Calculated properties

1. MnBrF (Pmn21): r2SCAN+U+rVV10 formation energy from the elements -2.0 eV per atom
2. Mg6NiO8 (Fm-3m): r2SCAN+U formation energy from the elements -2.6 eV per atom
3. PtPoO4 (P21/c): r2SCAN+rVV10 formation energy from the elements -0.9 eV per atom
4. Cs₂LiAlF₆ (Fm3̄m, #225): r2SCAN formation energy from the elements -3.4 eV per atom
5. Ba₂PbIrO₆ (C2/m, #12): r2SCAN formation energy from the elements -1.9 eV per atom
6. LiPrPtSn (Cmc21): r2SCAN formation energy from the elements -0.9 eV per atom
7. sodium bismuth titanate (NaBiTi₂O₆) (P4mm, #99): r2SCAN formation energy from the elements -2.7 eV per atom
8. Ir2BeSi (P4/mmm): r2SCAN formation energy from the elements -0.6 eV per atom